BaCaZnBiAs [Cmc21] by mBEEF (remark: doubtful: it includes the strain energy of another functional's geometry) -> ΔE_mix vs. Cmc21 BaCaZnBi2 and Cmc21 BaCaZnAs2 24.01 meV per atom